Simulation summary

DFT-HSE06 run on In3B2As4Sb (P1, triclinic), selenium substituting for arsenic (site 2 of 4), site fraction 1/16 finished: calculated largest gap near E_F = 0.550 eV, calculated energy gap between occupied and unoccupied states = 0.000 eV
DFT-r2SCAN run on Sc4O (Pm-3m) finished: density of electronic states g(E) within roughly 0.4 eV on either side of the Fermi level = 1.383 states/eV per atom
PET-OMat-S (machine-learned potential) run on ScHfP2 (I4_1/amd, tetragonal), (110) face, 7.4 Å thick film finished: surface energy σ = 1.54 J m⁻²
DFT (LDA) run on YZrZn4 (F-43m, cubic), neutral vacant zirconium site, 24-atom supercell, elemental reference states (remark: doubtful: it includes the strain energy of another functional's geometry) finished: E_f = 1.03 eV
SevenNet-l3i5 (machine-learned potential) run on ordered Mg0.375Zn0.625O (Pm, monoclinic) finished: formation energy = -1.88 eV per atom
DFT-PBEsol run on BaCuSn (P4/nmm), Zr substituting for Ba, 1 in 8 finished: substitution energy = 0.64 eV
MS1 run on LaY5Bi6 (C2/m) finished: density of electronic states g(E) within roughly 0.4 eV on either side of the Fermi level = 0.151 states/eV per atom
DFT-r2SCAN run on ruthenium dinitride (Pnnm, orthorhombic), (001) face, 6.7 Å thick film finished: average distance from each atom to its closest neighbor = 1.551 Å, extent of the slab's atomic coordinates along the surface normal = 5.244 Å, minimum distance between any two atoms = 1.245 Å
rVV10 run on UPTe (I4/mmm), (100) surface, 8.0 Å film finished: magnetic moment per atom = 0.28 μB per atom
HISS+SOC run on tungsten dinitride (P6_422, hexagonal) finished: calculated direct gap E_g,dir = 2.150 eV
DFT-r2SCAN run on Hg2Zn3Se3Te2 (R3m), (11-20) surface, 8.5 Å film finished: VBM depth below vacuum = 5.56 eV
AM05 run on AlB2-type manganese diboride (P6/mmm, hexagonal), tin substituting for manganese, site fraction 1/8 finished: density of electronic states g(E) within roughly 0.4 eV on either side of the Fermi level = 0.422 states/eV per atom, spin polarization near the Fermi level = -6.88 %, M_tot per cell = 2.655 μ_B, maximum atom-resolved spin moment = 2.734 μ_B